Simulation summary

compound  system  functional  remark  log10 of the rate constant of the reaction from the adsorbed state in s⁻¹ (400 °C)  log10 of the reverse rate constant in s⁻¹ (400 °C)  log10 of the reaction probability per collision (400 °C)
OH-terminated amorphous HfO2 (6.7 OH nm⁻²)  reaction O-H* + MoO2Cl2 → O-MoO2Cl* + HCl at a full inhibitor layer of 3-hexyne (bound by hexyne + H* → C6H11*; 2.5 per nm²), less one molecule per cell,, 1.19 nm² cell, gas at 10 Pa  transition-state theory on optB88-vdW//r²SCAN+rVV10  not checked against measurements; from a constrained structure, not a true saddle; one patch of a glass that a learned potential made; with estimated vibrations  13.0  11.3  0.0